First-principles data

[PET-OMat-S (machine-learned potential)] Al3 N2 P1 (Cm), neutral N monovacancy (V_N) (site 1 of 4), relative to the pure elements, supercell of 36 atoms: defect formation enthalpy ΔHf = 3.65 eV
[PET-MAD-S 1.6 (machine-learned potential)] YSc2RhAl3Si2 (Amm2), neutral Si vacancy, 36-atom cell, from the pure elements: defect formation enthalpy ΔHf = 2.30 eV